DFT results

crystal & system & method & remark & result \\
\hline
O vacancy with added N near the amorphous SiO$_2$/amorphous InGaZnO$_4$ interface & 2.2 Å into the amorphous InGaZnO4 from interface 2 & HISS & one site in one model; shallow levels aren't counted; the passivant doesn't stay bonded at the defect; the defect moves or rebonds away from this site; includes a wider rearrangement of the stack; a more oxidized form may be more stable & q(E$_F$ = E$_{VBM}$), a-InGaZnO$_4$ 5 e; stable charge state at the CBM of amorphous InGaZnO$_4$ -1 e \\
O vacancy with added S near the amorphous Al$_2$O$_3$/amorphous InGaZnO$_4$ interface & 0.6 Å into the amorphous Al2O3 from interface 1 & TASK & one site in one model; shallow levels aren't counted; the passivant doesn't stay bonded at the defect; includes a wider rearrangement of the stack; a more oxidized form may be more stable; its depth differs with its charge & q(E$_F$ = E$_{VBM}$), a-InGaZnO$_4$ 6 e \\
Zn-on-Hf substitutional defect near the amorphous HfO$_2$/amorphous InGaZnO$_4$ heterointerface & 5.5 Å into the amorphous HfO2 from interface 2, at a site bonded to 7 O & r²SCAN & one site in one model; shallow levels aren't counted & q(E$_F$ = E$_{VBM}$), a-InGaZnO$_4$ 0.00 e; stable charge state at the CBM of amorphous InGaZnO$_4$ -2 e \\